Simulation summary

formula & system & functional & remark & (+2/+1) charge transition level above the VBM of 4H-SiC [eV] \\
\hline
P on C's site with added H near the SiO2/4H-SiC(11-20) interface & Δz = 2.1 Å into 4H-SiC from interface 1 & HSE06 & one site in one model; a metastable level; includes a wider rearrangement of the stack; its depth differs with its charge; this method missed its lab check & 1.23 \\